Computed values

formula, space group, case, method, remark, result
the gas-phase ligand exchange Ta((CH3)3CN)(N(CH3)2)3 + Al(CH3)3 → Ta((CH3)3CN)(N(CH3)2)2(CH3) + Al(N(CH3)2)(CH3)2, -, -, ωB97X-D3(BJ), -, newly formed Ta–C bond distance in product 1 2.19 Å; first-product Mayer bond order for the newly created Ta–C bond 1.05; partial atomic charge (Hirshfeld) on Ta in product 1 0.66 e; length of the newly formed Al–N bond in the second product 1.78 Å; Mayer's bond order for the new aluminum-nitrogen bond in the second-listed product 1.14; Hirshfeld charge of the aluminum atom in the second product 0.57 e
Ir(111) (clean surface), -, "N atom (bonded to 2 C and Al) of intact adsorbed Al(NMe2)3, θ = 0.98 nm⁻²", PBEsol ΔSCF on r2SCAN+rVV10 geometries, not checked against measurements, "core-level N 1s binding-energy shift (relative to N bonded to 2 C and Al in gaseous Al(NMe2)3, after adding the adsorbate-free surface's work function) -0.73 eV"
the gas-phase dissociation SbMe2(NEtMe) → SbMe(NEtMe) + CH3, -, -, CCSD(T)//ωB97X-D3(BJ), not checked against measurements, BDE at 0 K 2.44 eV
VN, P-6m2, "Ir migration by the vacancy mechanism, on V's site, paired with a vacancy of V", optB86b-vdW on r2SCAN geometries, not checked against measurements; activation energies built on it missed their lab check, "migration energy along [001] 3.06 eV; Em (3D), upper bound 3.25 eV; E_saddle,max (solute hops) − E_min (solute–vacancy pair) 0.83 eV"
amorphous HfO2 with 6.7 F/nm², -, "ligand transfer F* + HI → I* + HF, which hands I to a top Hf atom (originally bonded to 5 F and 1 O), 1.19 nm² surface cell", rev-vdW-DF2//r2SCAN+rVV10, "r2SCAN+rVV10 missed its lab check on barriers; a more strongly bound state lies off this path; one patch of a glass that a learned potential made; the barrier may be largely the molecule's release from another site; the products lie above the transition state; the saddle covers only part of the step; the surface is metastable, as it has a lower form", "overall activation energy with desorption included, taken as the largest climb from any state to a later one 0.82 eV"
polar orthorhombic (Pca21) Hf0.5Zr0.5O2 with Al on 6.25% of the cation sites and Cl on 3.12% of the anion sites, -, "stress-free, one quasi-random Hf15Zr15Al2O62Cl2 cell, single domain, axis 1 the long one and 3 along the polarization as counted from fluorite", HSE06, not checked against measurements, "d33,f piezo coefficient of a clamped thin film (c-axis direction) -5.42 pm/V"
"breaking of the W-O bond in a cluster model of WO3, WO2(OH)-OWO2OH, on reaction with HF2⁻ in the aqueous phase", -, "4 additional explicit water molecules, 1 M etchant, pathway in which the metal first binds the incoming group", ωB97M-V/C-PCM//B3LYP-D4, "this method missed its lab check; includes the metal's uptake of water; the metal may hold too few waters; forms with a further bridge, which can be much lower, were left out", "G(INT3) − G(separated reactants) at 25 °C with the bond intact and a new non-water group bound to the metal -141.7 kJ mol⁻¹; free energy of the W–O bond-breaking transition state TS4 relative to the isolated reactants at 25 °C -113.9 kJ mol⁻¹; relative Gibbs energy of the post-reaction complex (25 °C, separated reactants as zero) -128.2 kJ mol⁻¹"
amorphous 2:1:2 indium-gallium-zinc oxide, -, "mean spectrum of 56 random O atoms, defect-free, 1 eV broadening, energy axis calibrated against the measured ZnO peak", r2SCAN with half a core hole, such values missed their lab check; a learned potential made the glass, oxygen K-edge photoabsorption onset (defined by σ reaching 0.25 Mb) 531.68 eV; normalized first moment of the O K-edge XAS spectrum over 528–548 eV 538.73 eV; position of the only O K-edge absorption peak 534.8 eV
inward hopping of H at the Ru (10-10) facet, -, "inward hop of the weakest-bound adsorbed H (14.4 nm⁻², 10/cell) from its most stable surface site to the most stable site ≤2.15 Å under the surface, other adatoms remaining on top, no tunneling", r2SCAN+rVV10 + harmonic transition-state theory on rescaled rev-vdW-DF2 geometries and vibrations, not checked against measurements; the saddle leads to a state with another adatom moved, rate constant at 200 °C expressed as log₁₀(k/s⁻¹) -0.5; rate constant at 300 °C expressed as log₁₀(k/s⁻¹) 1.9; rate constant at 400 °C expressed as log₁₀(k/s⁻¹) 3.5
wurtzite GaN co-doped with Be (25% of cation sites) and Hf (25% of cation sites), -, "unstressed, one Ga24Be12Hf12N48 SQS, +P to −P along the lowest unconstrained path located, 48 f.u. switched", HSE06 on r2SCAN+rVV10 geometries, not checked against measurements, activation barrier for ferroelectric switching 58.0 meV per formula unit
2H-aluminium nitride, -, "pair made of a Ca substitutional on Al and a Ga substitutional on Al, charge 0, spin 1/2, about C1 symmetry, nucleus: Ga with 4 N at 1.91 to 1.95 Å, part of the defect, 1.95 Å from the atom with the most spin", DD-PBE0 on HSE06 geometries, the isotropic part lacks core polarization, gallium-69 contact hyperfine constant -95.3 MHz; dipolar hyperfine coupling T(⁶⁹Ga) (A∥ = A_iso + 2T) 1.56 MHz
gaseous CuH(dmap), -, name: (1-dimethylamino-2-propoxo)hydridocopper, binary-encounter-Bethe (BEB) theory on Hartree-Fock orbitals with an ωB97M-V threshold, not checked against measurements, electron collisional ionisation rate coefficient in a Maxwellian plasma with kT_e = 2 eV 4.3e-16 m³/s